Simulation summary

formula	space group	theory	E_form [eV per atom]
HfIr12In3B2	#115	r²SCAN	-0.35